First-principles data

Q: What does r2SCAN+rVV10 with HSE06 band edges give for a manganese dopant on a cadmium site (Mn_Cd) in rhombohedral Cd4Te3Se (R3m) (Wyckoff position 3a at (0, 0, 0.74), chemical potentials most favourable to the defect)?
A: The defect formation enthalpy with the Fermi energy at midgap is 0.27 eV.

Task: estimate the HSE06 + SOC result for conduction electrons in orthorhombic ReP3 (Pnma).
Answer: Seebeck coefficient (1e+18 cm⁻³ doping, 900 K) -58 uV/K, Seebeck coefficient (1e+19 cm⁻³ doping, 900 K) -219 uV/K, Seebeck coefficient (1e+20 cm⁻³ doping, 900 K) -300 uV/K and Seebeck coefficient (1e+21 cm⁻³ doping, 900 K) -162 uV/K

Task: estimate the r2SCAN+rVV10 with HSE06 band edges result for Pnma BiF3(100) on Fm-3m PbS(111).
Answer: conduction band offset (BiF3 relative to PbS) 1.63 eV

Q: What does DFT-r2SCAN give for a-Fe67B33 (remark: a learned potential made the glass)?
A: The Young's modulus is 202.882 GPa.

Q: What does r2SCAN + SOC give for orthorhombic Ti3V3Ga2 (Pmm2)?
A: The magneto-crystalline anisotropy energy density K_MCA is 0.025 MJ/m³ and the magnetocrystalline anisotropy energy is 0.0064 meV per magnetic atom.

Q: What does DFT-r2SCAN give for the 197Au Mössbauer spectrum of trigonal Ca2MgAu6 (P-3m1)?
A: The quadrupole splitting (QS) at the Au site is -1.46 mm/s, the Au-site V_zz is -13.7 ×10²¹ V/m² and the EFG asymmetry (Au) is 0.15.

Task: estimate the DFT-r2SCAN result for Sm2O3 (Ia-3) (at 600 K).
Answer: phonon frequency at 50% of cumulative κ_lat (grain size 100 nm) 56 1/cm and phonon frequency at 90% of cumulative κ_lat (grain size 100 nm) 135 1/cm

Q: What does DFT-r2SCAN give for Ba2SrPt (Pnna)?
A: The Pt-site V_zz is 5.88 ×10²¹ V/m² and the EFG asymmetry (Pt) is 0.08.

Q: What does DFT-r2SCAN give for the 197Au Mössbauer spectrum of orthorhombic Y3MgCuAu2In2 (Amm2)?
A: The quadrupole splitting (QS) at the Au site is 2.26 mm/s, the Au-site V_zz is 20.4 ×10²¹ V/m² and the EFG asymmetry (Au) is 0.53.

Q: What does DFT-r2SCAN give for monoclinic Sr5PtAu (P21/m)?
A: The Pt-site V_zz is 4.90 ×10²¹ V/m², the EFG asymmetry (Pt) is 0.88, the Au-site V_zz is -10.2 ×10²¹ V/m², the EFG asymmetry (Au) is 0.00, the Au quadrupolar coupling magnitude is 135 MHz and the highest pure quadrupole resonance frequency of gold is 67.5 MHz.

Q: What does DFT-r2SCAN give for orthorhombic NbWIrPt (Pmmm)?
A: The Ir-site V_zz is -11.3 ×10²¹ V/m², the EFG asymmetry (Ir) is 0.01, the Ir quadrupolar coupling magnitude is 223 MHz, the highest pure quadrupole resonance frequency of iridium is 111 MHz, the Pt-site V_zz is -7.37 ×10²¹ V/m² and the EFG asymmetry (Pt) is 0.02.

Q: What does r2SCAN + SOC give for tetragonal SrPbMn2Cl8 (I-4m2)?
A: The magnetocrystalline anisotropy energy is -0.16 meV per magnetic atom.